Simulation summary

- dolomite CaMg(CO₃)₂ (R3̄, rhombohedral), temperature: 300: PET-OMAD, anharmonic (SCPH), on a structure that the potential relaxed and DFT didn't σ^A (300 K, SCPH, MLIP, no zero-point motion) 0.21